{"compound": "amorphous InGaZnO4 (cooled at 3 K/ps)", "system": "O atom (neighbours Zn at 1.98 Å (which has 4 O), In at 2.13 Å (6 O), Ga at 2.18 Å (5 O), In at 2.20 Å (6 O)), defect-free, quenched sample 1, 1 eV broadening, energy scale calibrated to ZnO's measured peak", "method": "r²SCAN with a full core hole", "remark": "not checked against measurements; a learned potential made the glass", "cross section at the 1st of 2 maxima in the O K-edge NEXAFS spectrum [Mb]": 1.15, "maximum cross-section σ_max of O K-edge absorption peak 2 of 2 [Mb]": 0.89}
{"compound": "gaseous RuO3", "method": "PBE0-D3(BJ)", "dipole moment μ [D]": 0.00, "E(HOMO) [eV]": -8.79, "calculated ΔE_HOMO-LUMO [eV]": 3.82, "zero-point energy [kJ mol⁻¹]": 22.3, "molar entropy in the standard state at 298 K [J/(mol K)]": 286}
{"compound": "orthorhombic antipolar Hf₀.₅Zr₀.₅O₂ (space group No. 61, Pbca) containing aluminum on 6.25% of its cation sites and charge-balancing oxygen vacancies on 1.56% of its O sites", "system": "in-plane cell vectors of the polar phase's (001) plane scaled by -1% biaxial strain, own orientation of lowest energy, one special quasi-random Hf₁₅Zr₁₅Al₂O₆₃ cell", "method": "r²SCAN+rVV10", "Bader charge of Al (average) [e]": 2.59, "Bader charge of Hf (average) [e]": 2.73, "Bader charge of Zr (average) [e]": 2.68, "Bader charge of O (average) [e]": -1.37}
{"compound": "one Al atom on freestanding single-layer h-BN with an isolated N monovacancy", "system": "adsorbed from above", "method": "r²SCAN+rVV10", "remark": "this method missed its lab check", "z (mid-plane of the sheet = 0) [angstrom]": 1.88}
{"compound": "interstitial F in amorphous In-Ga-Zn-O with an In:Ga:Zn atomic ratio of 5:1:6", "system": "fluoride site at q = -1, bond lengths F–Zn 2.12 Å and F–In 2.12 Å, E_F at the CBM, referenced to ½F₂", "method": "r2SCAN", "remark": "a learned potential made the glass; not checked against measurements; one site in one model", "defect formation energy E^f[X^q] for q = -1 [eV]": -2.82}
{"compound": "(0001) face of beta-Si₃N₄ bearing 6.0 NH₂ and 6.0 NH species per square nanometre", "system": "surface N atom (bonded to 2 H and Si, and to Hf of the adsorbate; donating an H bond to N; 0.1 Å above the adsorbate-free surface's top heavy atom) beside intact adsorbed Hf(OiPr)4, coverage 0.67 × 10¹⁴ cm⁻²", "method": "r²SCAN ΔSCF on r²SCAN+rVV10 geometries", "remark": "its lab check passed, but had no case like this", "N 1s XPS binding energy referred to the vacuum level of the surface before adsorption and calibrated to a single measured peak [eV]": 402.47, "E_B(N 1s) − E_B(substrate N 1s) [eV]": 2.05, "ΔBE_initial(N 1s) vs. substrate peak [eV]": 1.37, "core-hole screening contribution to the N 1s BE shift relative to the substrate signal [eV]": 0.68}
{"compound": "gaseous MoCpEt(CO)3", "method": "PBE0-D3(BJ)", "min. d(Mo-C) (central atom–ligand) [angstrom]": 1.968, "longest center-to-ligand Mo-C distance [angstrom]": 2.377, "IAO atomic charge at the Mo center [e]": 0.58, "q(Mo) of the central atom from Bader analysis [e]": 1.38}
{"compound": "*CH₃CH(C)NCHC + *O → *CH₃C(C)NCHC + *OH on Ni(111)", "method": "rev-vdW-DF2", "remark": "this method missed its lab check", "activation energy E_a (reference: reactants adsorbed separately) [eV]": 0.89}
{"compound": "SnO2 (P42/mnm) with Hf on 4.17% of the Sn sites (1.1×10²¹ cm⁻³)", "system": "periodic array of neutral dopants, at the undoped r2SCAN lattice, site symmetry mmm", "method": "r2SCAN", "remark": "not checked against measurements", "interatomic distance from Hf averaged over its first nearest neighbors (1NN) [angstrom]": 2.070, "minimum nearest-neighbor bond length d_min of Hf [angstrom]": 2.068, "longest Hf nearest-neighbor bond length [angstrom]": 2.071, "shift of Hf away from its nominal lattice site [angstrom]": 0.00, "⟨d_NN⟩ of the replaced atom in the pure host [angstrom]": 2.064}
{"compound": "otherwise hydrogen-terminated Si(110) surface", "system": "reaction Cl* + H* → HCl(g) (recombinative desorption) at two top atoms that surface each other across a trough (Si-Cl and Ge-H), 1.25 nm² surface cell", "method": "r²SCAN+rVV10", "TS distance between the Cl and H atoms that become bonded [angstrom]": 1.35, "transition-state interatomic distance of the Ge–H bond broken in the reaction [angstrom]": 2.19, "transition-state interatomic distance of the Si–Cl bond broken in the reaction [angstrom]": 3.22, "lower bound on ν‡ (imaginary mode, absolute value) [cm-1]": 163}
{"compound": "the gas-phase dissociative ionization e⁻ + SiFI3 → SiI3⁺ + F + 2 e⁻", "method": "PBE0-D3(BJ)//ωB97X-D3(BJ)", "remark": "not checked against measurements", "thermochemical threshold at 0 K [eV]": 13.17}
{"compound": "polar orthorhombic (Pca21) HfO2 with Bi on 6.25% of the cation sites and compensating vacancies on 1.56% of the O sites", "system": "stress-free, one quasi-random Hf30Bi2O63 cell", "method": "PBEsol", "remark": "not checked against measurements", "orientationally averaged ε_∞": 5.26}
{"compound": "aqueous complex formation ([Pb(H₂O)₆]^2+ + HO₂^- = [Pb(HO₂)(H₂O)₄]^+ + 2 H₂O)", "system": "ligand, in any protonation state: peroxide", "method": "LC-ωPBE-D3(BJ)/SMD//B3LYP-D4 with no outer waters", "remark": "the same calculation in ωB97M-V/SMD missed its lab check; the method's mean absolute error on like measurements is 8.8 log units", "log10 of the association constant at 25 °C": 11.9}
{"compound": "gaseous PdCp(OH)", "system": "name: (cyclopentadienyl)(hydroxo)palladium", "method": "PBE0-D3(BJ)//ωB97X-D3(BJ)", "remark": "not checked against measurements", "anion VDE [eV]": 2.23}
{"compound": "amorphous Ga-Zn oxide (Ga:Zn = 1:1)", "system": "Zn atom (neighbours O at 1.80, 1.88 and 1.98 Å; nearest metal Zn at 2.71 Å; 2.51 Å from the defect) at an O vacancy (charge +2; the missing O was bonded to 2 Ga and 2 Zn; nearest metals Ga at 1.8 Å, Ga at 2.4 Å, Zn at 2.5 Å, Zn at 2.8 Å and Zn at 2.8 Å)", "method": "r2SCAN", "remark": "not checked against measurements; a learned potential made the glass; includes a lasting rearrangement of the glass; without the cell's charged background, about 0.2 eV higher per unit of positive charge; with the core hole its sign may differ", "Zn 1s binding energy shift in the initial-state approximation, relative to the Zn mean in the pristine film [eV]": 0.65, "initial-state zinc 1s core-electron binding energy minus that of the same atom without the defect [eV]": 0.78}
{"compound": "amorphous In-Ga-Zn oxide (In:Ga:Zn = 1:1:2)", "system": "O atom (of a hydroxyl; neighbours Zn at 2.03 Å (which has 4 O), Zn at 2.07 Å (4 O), In at 2.27 Å (6 O); H at 0.988 Å; 0.99 Å from the defect) at interstitial H (charge +1; as a hydroxyl; nearest metals Zn at 2.2 Å, Zn at 2.5 Å, Zn at 2.5 Å, In at 2.7 Å and Zn at 3.1 Å)", "method": "r²SCAN with half a core hole", "remark": "such values missed their lab check; a learned potential made the glass", "defect-induced shift of the same atom's O K-edge onset [eV]": 2.31, "O K-edge XANES centroid shift (same atom, with defect minus without) [eV]": 1.51}
{"compound": "gaseous Ru(OH)⁺", "system": "quintet, cation of: hydroxoruthenium", "method": "ωB97X-D3(BJ)", "vibrational wavenumber in the harmonic approximation (mode 1 out of 3, lowest first) [cm-1]": 404, "vibrational wavenumber in the harmonic approximation (mode 2 out of 3, lowest first) [cm-1]": 751, "vibrational wavenumber in the harmonic approximation (mode 3 out of 3, lowest first) [cm-1]": 3813}
{"compound": "Si(100)-(2×1), with one H on each dimer atom", "system": "full inhibitor layer of 3-hexyne (bound by hexyne + H* → C6H11*), 1.18 nm² cell, 3.4 molecules per nm²", "method": "r²SCAN+rVV10", "remark": "this layer may not form", "highest occupied state of the slab referenced to the vacuum level [eV]": -4.28, "slab CBM position on the absolute (vacuum) energy scale [eV]": -2.64}
{"compound": "180° domain wall parallel to (213̄0) in MgS (wurtzite, P6_3mc)", "system": "an IDB* broken by a kink at every 2.5 cells, which steps forward by shifting these kinks along", "method": "r²SCAN+rVV10", "remark": "not checked against measurements", "domain wall energy [mJ/m²]": 103.9, "E_a for one-step motion of the whole domain wall, per unit area [mJ/m²]": 68.4, "electric field that suppresses the barrier to collective motion of the entire domain wall at 0 K [MV/cm]": 19, "polarization change across the domain wall [μC cm⁻²]": 109.3}
{"compound": "gaseous GaI2", "system": "name: gallium diiodide", "method": "PBE0-D3(BJ)//ωB97X-D3(BJ)", "remark": "not checked against measurements", "vertical ionisation energy (VIE) [eV]": 8.21, "adiabatic IE [eV]": 7.43, "adiabatic electron affinity EA_ad [eV]": 3.07}
{"compound": "TaF₃* on the N-terminated ε-TaN(101̄1) surface", "method": "RPBE//rev-vdW-DF2", "remark": "the same calculation in rev-vdW-DF2 missed its lab check", "E_ads (negative if bound) [eV]": -3.72, "formation energy, ΔE_form, using solid Ta, HF gas and H₂ gas as references [eV]": -4.62}
{"compound": "clean α-Al₂O₃(0001) surface", "system": "ordered monolayer of the phosphonic acid C12H24F3O3P (R-PO(OH)2 → RPO3H* + H*, R = 12,12,12-trifluorododecyl, H* on a surface anion), areal density 2.56 nm⁻², 1-molecule supercell", "method": "optB88-vdW on rev-vdW-DF2 geometries", "remark": "not checked against measurements; protons moved, so the layer isn't quite the equation's product; includes a rearrangement of the surface", "average reaction energy per adsorbate (uncoated surface and gas as reference, negative = favourable) [eV]": -5.72}
{"compound": "tetragonal Hf₀.₅Zr₀.₅O₂:Ce (P42/nmc, Ce at 6.25% of cations)", "system": "unstressed, disorder represented by a single Hf₁₅Zr₁₅Ce₂O₆₄ quasirandom cell", "method": "r²SCAN+rVV10", "crystal volume per cation-sublattice site [Å3]": 33.68}
{"compound": "bare Co(0001) surface", "system": "reaction Ti(NMe2)4 → C8H23N4Ti* + H* (by C-H scission; Ti(NMe2)4 = tetrakis(dimethylamido)titanium), 0.84 nm² supercell", "method": "optB88-vdW//r²SCAN+rVV10", "remark": "not checked against measurements", "E(adsorbed products) − E(separated reactants) [eV]": -1.99}